{"compound": "tetragonal PdPr₂BaO₅", "space_group": "P4/mbm, No. 127", "system": "at 300 K", "method": "r2SCAN meta-GGA", "κ_lat (a axis) [W/(m·K)]": 2.8, "LTC along the b-axis [W/(m·K)]": 2.8, "lattice thermal conductivity κl in the c direction [W/(m·K)]": 2.8}